| Formula | Symmetry | Case | experiment | Functional | Remark | Result |
|---|---|---|---|---|---|---|
| κ-CoHf$_{9}$W$_{4}$ | - | - | - | GGA-PBE | - | largest on-site spin moment 0.000 μ_B |
| Li8S | Immm | - | - | GGA-PBEsol | - | mean atomic volume 20.5 Å3/atom |
| In$_{4}$S$_{2}$SeTe | P3m1, no. 156 | (0001) biaxial strain, ε = +1.5% | - | PBE+D3(BJ) | - | calculated band-gap energy 0.16 eV |
| GeHf$_{2}$NbO$_{8}$ | Pmm2, no. 25 | at the lattice parameters of Hf$_{2}$ZrNbO$_{8}$ | - | GGA-PBEsol | doubtful | DOS near E$_{F}$ (about ±0.4 eV) 0.202 states/eV per atom |
| CoIrRu | P3m1, no. 156 | -1% uniaxial deformation along [11$\bar{2}$0] | - | AM05 | - | magnetic moment per atom 0.00 μB/atom |
| chalcopyrite AgGaSe2 | I-42d | - | band gap = 1.83 eV (chalcopyrite, 300 K) | WC | - | calculated smallest direct gap 0.164 eV |
| Hf3Si3N8 | R3 | +2.25% uniaxial strain along [0001] | - | PET-MAD-S 1.6+D3(BJ) (machine-learned potential) | - | ΔE vs. the undeformed cell 6.111 meV/atom; σ$_{uniaxial}$ (tensile > 0) 7.555 GPa |
| Ba$_{2}$GdHg$_{10}$Zn | Immm, no. 71 | - | - | PBE+U | - | magnetic moment per atom 0.00 μB/atom |
| Al$_{2}$AsIn$_{2}$P$_{3}$ | R3m, no. 160 | - | - | r²SCAN | - | mean atomic volume 23.6 Å3/atom |
| Co3Ni4Ge4 | P3m1 | - | - | PET-OMat-S (machine-learned potential) | - | mean atomic volume 12.4 Å3/atom |
| ClTl | Cmcm, no. 63 | - | ClTl (Pm-3m): Debye temperature = 125 K | rev-vdW-DF2 | - | Debye temperature Θ$_{D}$ from the average sound velocity 107.5 K |
| Pb2SSe | P21/m | -1.2% uniaxial strain along [001] | - | GGA-PBE | - | mean atomic volume 28.4 Å3/atom |